With SOGGA, we obtain for Ir7In in Fm-3m a ΔE<sub>f</sub> of 0.05 eV per atom.